{"formula": "RbKZnO2", "sg": "#107", "xc": "DFT (r2SCAN)", "mean atomic volume [Å³ per atom]": 22}